Calculated properties

* SiC [P6₃mc], interstitial helium at the basal 30° Shockley partial with an carbon core, 4H polytype, Burgers vector 1/3⟨1-100⟩, line along ⟨11-20⟩, glide plane (0001), core structure: glide set, with its core atoms paired along the line, one defect per 12.3 Å of line: dielectric-dependent r²SCAN hybrid on r²SCAN geometries (remark: the same calculation in r2SCAN missed its lab check in Si) defect–dislocation binding energy for q = 0, positive for attraction 1.29 eV
* Si [Fd-3m], O_Si at a Lomer edge dislocation, Burgers vector 1/2⟨110⟩, line along ⟨110⟩, glide plane (001), core structure: 5/7 ring, one defect per 15.4 Å of line: HSE06 on r²SCAN geometries (remark: the same calculation in r2SCAN missed its lab check; the crystal between the cell's cores is strongly sheared) defect–dislocation binding energy for q = 0, positive for attraction 1.71 eV